LDA on r²SCAN+rVV10 geometries predicts that a free-standing HfO$_2$ slab (parent phase: polar orthorhombic Pca21, orientation: (001), cation layers: 6) (polar axis c, 1×2 cell, with 2 × (OH⁻ added on the positive face and H⁺ added on the negative face), doped with 1 Y for Hf and 1 interstitial H per 52 Å² cell, dopants in the middle layers) (remark: not checked against measurements; includes a lasting rearrangement of the host) has a solution energy (taking up bixbyite Y2O3 and H2O and giving off monoclinic HfO2) of -0.328 eV per Y.

LDA on r²SCAN+rVV10 geometries predicts that a free-standing (100) film of 6 cation layers cut from polar orthorhombic (Pca21) Hf0.5Zr0.5O2 (polar axis c, Hf and Zr in alternate planes, 1×2 cell, bare, doped with 2 Y for Hf and 1 O vacancy per 51 Å² cell, dopants in the middle layers) (remark: not checked against measurements; the doped film is only metastable) has a solution energy (taking up bixbyite Y2O3 and giving off monoclinic HfO2) of 0.444 eV per Y.